First-principles data

## Fe₃B₀.₅C₀.₅ [Pnma], substitutionally disordered alloy
r2SCAN meta-GGA results
average sphere-integrated spin moment magnitude per Fe atom: 2.44 μ_B
average sphere-integrated spin moment magnitude per B atom: 0.20 μ_B
average sphere-integrated spin moment magnitude per C atom: 0.17 μ_B

## triclinic ordered Hf₀.₇₅Zr₀.₂₅O₂ [P1̄], Dy_{Zr}
r2SCAN with HSE06 band edges results
N_unpaired (excluding 4f, q = +1): 0.00
N_unpaired (excluding 4f, q = 0): 1
N_unpaired (excluding 4f, q = -1): 0.00

## tetragonal Al₂ZrSc [P4/mmm], (110) surface plane, Al2ZrSc-terminated, with Al2ZrSc beneath
r2SCAN meta-GGA results
surface energy per unit area: 1.39 J/m²

## α-trilithium borate, Co_{Li}, site 4e, (x, y, z) = (0.01, 0.23, 0.48), μ limit with the lowest defect E_form
r2SCAN with HSE06 band edges results
formation energy with the Fermi level at midgap: 1.78 eV

## orthorhombic Al₃Ni₅ [Cmmm], (110) surface plane, terminated by a half layer of NiAl, with Ni beneath
r2SCAN meta-GGA results
surface energy per unit area: 2.29 J/m²

## monoclinic HfTl₂Se₃ [P2₁/m], Tl_{Se}, 2e Wyckoff site, (x, y, z) = (0.45, 0.25, 0.29)
r2SCAN+rVV10 with HSE06 band edges results
remark: further charges may be stable
(3+/2+) triple donor level above the valence band: 0.16 eV
(3+/2+) triple donor level below the conduction band: 0.86 eV
(2+/+) double donor level above the valence band: 0.45 eV
(2+/+) double donor level below the conduction band: 0.58 eV
(+/−) transition level above the valence band: 0.68 eV
(+/−) transition level below the conduction band: 0.35 eV

## tetragonal SrLi₂GeS₄ [I4̄2m], Li_{Ge}
r2SCAN with HSE06 band edges results
zero-phonon line (ZPL) for electron capture at q = +1: 1.87 eV
relaxation energy E_rel (electron capture, initial charge +1): 1.69 eV

## tetragonal ordered SrZr₀.₅Ti₀.₅O₃ [I4/m], (110) surface plane, Sr₂O₂-terminated, with O beneath, from the bulk band edges
r2SCAN meta-GGA results
E_vac − E_CBM: 1.12 eV

## Ag2TeS3 [Cc], Sr on Ag's site, site 4a at 0.0 0.28 0.46, in the growth that favours it most
r2SCAN with HSE06 band edges results
formation energy (charge +1, Fermi level at VBM): -0.32 eV
formation energy (charge 0, Fermi level at VBM): 1.29 eV
formation energy (charge -1, Fermi level at VBM): 2.67 eV

## orthorhombic hafnium dioxide (HfO₂) [Pca2₁], (Sr_{Hf}–Hᵢ) defect complex
PBE0 results
remark: the host may rearrange around Sr_Hf–H_i(+1)
binding energy (energy released on pairing) for Sr_{Hf}× + Hᵢ• ⇌ (Sr_{Hf}–Hᵢ)•: 0.24 eV

## zinc-blende GaAs [F-43m], Sn on Ga's site next to a vacancy of As
HSE06 hybrid DFT results
remark: Sn_Ga–v_As(-1) can rearrange into a lower defect; Sn_Ga–v_As can rearrange into a lower defect
(0/−) acceptor level above the valence band: 0.90 eV
(0/−) acceptor level below the conduction band: 0.45 eV

## kotoite-type trimagnesium diborate, V_{B}
HSE06 hybrid DFT results
(2−/3−) triple acceptor level above the valence band: 4.54 eV
(2−/3−) triple acceptor level below the conduction band: 2.73 eV

## Lu2ZrO5 [Cmcm], O vacancy, site 8f at 0 0.05 0.62
r2SCAN with HSE06 band edges results
ZPL position for hole capture by a center of charge +1: 3.09 eV
relaxation energy E_rel (hole capture, initial charge +1): 1.21 eV
mean phonon energy ħω for hole capture at q = +1: 47 meV
lower bound on the Huang–Rhys factor S for hole capture in charge state +1: 25.6
classical barrier height E_b for nonradiative h⁺ capture at q = +1: 0.74 eV
E_em (radiative h⁺ capture, initial charge +1): 1.89 eV

## wurtz-stannite CdAg₂GeS₄, V_{Cd}
r2SCAN with HSE06 band edges results
remark: further charges may be stable
number of unpaired electrons in the 0 charge state: 0.00
number of unpaired electrons in the -1 charge state: 1
number of unpaired electrons in the -2 charge state: 0.00

## brannerite-type copper(II) metavanadate [C2/m], (111) surface plane, O-terminated, with 2 O beneath, from the bulk band edges
r2SCAN meta-GGA results
E_vac − E_CBM: 6.25 eV

## tetragonal ordered Mg₀.₂Cd₀.₈Se [I4̄], Hᵢ
HSE06 hybrid DFT results
(+/−) transition level above the valence band: 1.81 eV
(+/−) transition level below the conduction band: 0.12 eV